Computed values

crystal & symmetry & theory & remark & result \\
\hline
La4Al3Ga & Cm & MACE-MPA-0 (machine-learned potential) & doubtful: the cell is unstable against strain in DFT & VRH shear modulus G 15.75 GPa; polycrystalline Young's modulus (Hill) 41.42 GPa; Poisson's ratio (Hill) 0.315; polycrystalline P-wave velocity 3.402 km s⁻¹; polycrystalline transverse sound velocity 1.770 km s⁻¹; θD from the mean sound velocity 191.6 K \\
In2SnSTe2 & P3m1 & HSE06 & - & ΔEf -0.32 eV/atom \\